First-principles data

(101) α-cristobalite SiO2 bearing 4.9 NH2 groups per nm², etch step (*O)SiF3 + HF(g) + HF(g) → *OH + HF(g) + SiF4(g) (HF breaking the last Si-O back bond, with a second HF as the proton's relay; once the site has reacted with 2 HF), A_cell = 1.63 nm² by transition-state theory on HSE06-D3(BJ)//r2SCAN+rVV10 with a ωB97M-V cluster correction (remark: r2SCAN+rVV10 missed its lab check on barriers; a higher saddle may lie on the way; a lower path may exist; a proton is already shared or passed in the adsorbed state; other bonds change too; the surface is metastable, as it has a lower form) → log10 of the forward rate constant (s⁻¹) at 25 °C, starting from the adsorbed reactant -17.1, log10 of the forward rate constant (s⁻¹) at 250 °C, starting from the adsorbed reactant -4.1, log10 of the forward rate constant (s⁻¹) at 600 °C, starting from the adsorbed reactant 2.8
a-Al2O3 with an areal fluorine density of 7.2×10¹⁴ cm⁻², ligand transfer F* + NbCl5 → Cl* + NbFCl4, which hands Cl to a top Al atom (originally bonded to 2 O and 2 F), 1.11 nm² slab cell by transition-state theory on HSE06-D3(BJ)//r2SCAN+rVV10 (remark: r2SCAN+rVV10 missed its lab check on barriers; a higher saddle may lie on the way; one patch of a glass that a learned potential made; the products lie above the transition state; the surface is metastable, as it has a lower form) → base-10 logarithm of the forward rate constant in s⁻¹ at 150 °C, with the adsorbed state as the initial state 4.4, base-10 logarithm of the forward rate constant in s⁻¹ at 250 °C, with the adsorbed state as the initial state 6.0, base-10 logarithm of the forward rate constant in s⁻¹ at 350 °C, with the adsorbed state as the initial state 7.1
Si(111) with one F on each top Si atom, etch step (*Si)SiF3 + Br(g) → *Si• + SiBrF3(g) (Br• breaking the last Si-Si back bond; once the site has reacted with 2 F2), 1.15 nm² slab cell by transition-state theory on r2SCAN+rVV10 (remark: this method missed its lab check on barriers; an adsorbed atom starts beneath the surface; semilocal DFT tends to lower or remove radicals' barriers) → base-10 logarithm of the forward rate constant in s⁻¹ at 25 °C, with the adsorbed state as the initial state 7.9
Ge(001)-(2×1):H surface, apart from the reacting sites, reaction SnH3* + H* → SnH2* + H2(g) (elimination from an adsorbed fragment; the group's H leaves with the other site's H) at the two atoms of one dimer (Ge-SnH3 and Ge-H), in-plane supercell area 2.56 nm² by transition-state theory on HSE06-D3(BJ)//r2SCAN+rVV10 with a ωB97M-V cluster correction (remark: not checked against measurements) → decadic logarithm of the kinetic constant for passing over the barrier, k in s⁻¹, at 300 °C -2.1, decadic logarithm of the kinetic constant for passing over the barrier, k in s⁻¹, at 400 °C 0.2, decadic logarithm of the kinetic constant for passing over the barrier, k in s⁻¹, at 500 °C 2.0
MgF2(110), ligand transfer F* + AlCl(CH3)2 → CH3* + AlFCl(CH3), which hands CH3 to a top Mg atom (originally bonded to 5 F), 1.58 nm² cell by transition-state theory on HSE06-D3(BJ)//r2SCAN+rVV10 (remark: r2SCAN+rVV10 missed its lab check on barriers; a higher saddle may lie on the way; a lower path may exist; the barrier may be largely the molecule's release from another site; the products lie above the transition state; the saddle may be that of another motion) → base-10 logarithm of the forward rate constant in s⁻¹ at 150 °C, with the adsorbed state as the initial state -7.0, base-10 logarithm of the forward rate constant in s⁻¹ at 250 °C, with the adsorbed state as the initial state -3.3, base-10 logarithm of the forward rate constant in s⁻¹ at 350 °C, with the adsorbed state as the initial state -0.8
Ge(001)-(2×1):H surface, apart from the reacting sites, reaction CH3* + H* → CH4(g) (recombinative desorption) at neighbouring atoms of two dimers in one row (Ge-CH3 and Sn-H), in-plane supercell area 2.56 nm² by transition-state theory on rev-vdW-DF2//r2SCAN+rVV10 (remark: r2SCAN+rVV10 missed its lab check on barriers) → decadic logarithm of the kinetic constant for passing over the barrier, k in s⁻¹, at 300 °C -3.5, decadic logarithm of the kinetic constant for passing over the barrier, k in s⁻¹, at 400 °C -1.0, decadic logarithm of the kinetic constant for passing over the barrier, k in s⁻¹, at 500 °C 0.8
Si0.5Ge0.5(100)-(2×1), with one H on each dimer atom, reaction Si-H* + ZrCp(NMe2)3 → Si-Zr(C5H5)(NMe2)2* + HNMe2 (ligand exchange on a hydrogen-ended surface), 1.22 nm² cell by transition-state theory on rev-vdW-DF2//r2SCAN+rVV10 (remark: not checked against measurements; a lower path may exist; one random arrangement of the alloy) → base-10 logarithm of the rate constant (s⁻¹) at 100 °C, with the adsorbed state as the initial state 6.0, base-10 logarithm of the rate constant (s⁻¹) at 200 °C, with the adsorbed state as the initial state 7.3, base-10 logarithm of the rate constant (s⁻¹) at 300 °C, with the adsorbed state as the initial state 8.2, base-10 logarithm of the rate constant (s⁻¹) at 400 °C, with the adsorbed state as the initial state 8.9
hydroxylated monoclinic HfO2(-111), with 2.3 terminal OH and 2.3 bridging OH per nm², reaction O-H* + Sb(NMe2)3 → O-Sb(NMe2)2* + HNMe2 (first ligand exchange), 1.31 nm² cell by transition-state theory on r2SCAN+rVV10 (remark: this method missed its lab check on barriers; the barrier may be largely the molecule's release from another site) → base-10 logarithm of the rate constant (s⁻¹) at 100 °C, with the adsorbed state as the initial state 9.2, base-10 logarithm of the rate constant (s⁻¹) at 200 °C, with the adsorbed state as the initial state 9.9, base-10 logarithm of the rate constant (s⁻¹) at 300 °C, with the adsorbed state as the initial state 10.4, base-10 logarithm of the rate constant (s⁻¹) at 400 °C, with the adsorbed state as the initial state 10.8
β-Si3N4(0001) terminated with 6.0 NH2/nm² and 6.0 NH/nm², etch step (*N)2(*NH)SiF + HF(g) + NH3(g) → (*N)2SiF2···*NH2 + NH3(g) (HF adding across the Si-N back bond (to *NH), with NH3 as the proton's relay), 1.50 nm² slab cell by transition-state theory on rev-vdW-DF2//r2SCAN+rVV10 (remark: r2SCAN+rVV10 missed its lab check on barriers) → base-10 logarithm of the forward rate constant in s⁻¹ at 25 °C, with the adsorbed state as the initial state -13.2, base-10 logarithm of the forward rate constant in s⁻¹ at 250 °C, with the adsorbed state as the initial state -2.5, base-10 logarithm of the forward rate constant in s⁻¹ at 600 °C, with the adsorbed state as the initial state 3.1
(10-14) surface of MgCl2, ligand transfer Cl* + SiI(CH3)3 → I* + SiCl(CH3)3, which hands I to a top Mg atom (originally bonded to 5 Cl), 1.56 nm² slab cell by transition-state theory on r2SCAN+rVV10 (remark: this method missed its lab check on barriers) → base-10 logarithm of the forward rate constant in s⁻¹ at 150 °C, with the adsorbed state as the initial state -1.7, base-10 logarithm of the forward rate constant in s⁻¹ at 250 °C, with the adsorbed state as the initial state 1.0, base-10 logarithm of the forward rate constant in s⁻¹ at 350 °C, with the adsorbed state as the initial state 2.8
monoclinic ZrO2(-111) bearing 4.5 bridging OH per nm² (hydroxylated), reaction O-H* + Ti(OiPr)4 → O-Ti(OiPr)3* + iPrOH (first ligand exchange), A_cell = 1.33 nm² by transition-state theory on rev-vdW-DF2//r2SCAN+rVV10 (remark: r2SCAN+rVV10 missed its lab check on barriers) → log_10 k(100 °C) for barrier crossing by the adsorbed reactant (k in s⁻¹) 3.6, log_10 k(200 °C) for barrier crossing by the adsorbed reactant (k in s⁻¹) 5.6, log_10 k(300 °C) for barrier crossing by the adsorbed reactant (k in s⁻¹) 6.8, log_10 k(400 °C) for barrier crossing by the adsorbed reactant (k in s⁻¹) 7.7
β2(2×4) InAs (001) slab with an otherwise bare surface, reaction C2H5* → H* + C2H4(g) (β-hydride elimination; the group's β H atom goes to a surface As atom that is bonded to its site) at a threefold atom at the trench's edge and the dimer atom that it bears (In-C2H5 and bare As), in-plane supercell area 2.96 nm² by transition-state theory on rev-vdW-DF2//r2SCAN+rVV10 (remark: not checked against measurements) → log10 of the rate coefficient in s⁻¹ for crossing the barrier from the path's starting point at 400 °C 3.9, log10 of the rate coefficient in s⁻¹ for crossing the barrier from the path's starting point at 550 °C 5.5, log10 of the rate coefficient in s⁻¹ for crossing the barrier from the path's starting point at 700 °C 6.7
otherwise H-covered 3C-SiC(001)-2×1, reaction BH3(g) → BH2* + H* (dissociative adsorption) at the two atoms of one dimer (bare Si and bare Si), 1.52 nm² cell by transition-state theory on rev-vdW-DF2//r2SCAN+rVV10 (remark: r2SCAN+rVV10 missed its lab check on barriers) → base-10 logarithm of the rate constant (s⁻¹) at 1100 °C, with the adsorbed state as the initial state 11.9, base-10 logarithm of the rate constant (s⁻¹) at 1350 °C, with the adsorbed state as the initial state 12.0, base-10 logarithm of the rate constant (s⁻¹) at 1600 °C, with the adsorbed state as the initial state 12.1